CuBiF4 [R-3m], pressurized to 5 GPa
functional: HSE03
computed band gap E_g: 2.25 eV

C2SiN4 [Cc]
functional: mBJ
computed band gap E_g: 2.66 eV

ZnO [R-3m], on the lattice of NiO
functional: optB88-vdW+U
computed band gap E_g: 2.02 eV
experiment: unstrained ZnO (phase not stated): band gap = 3.2 eV (near room temperature)

GaB5N3P3 [P-6m2]
functional: LDA
computed band gap E_g: 0.59 eV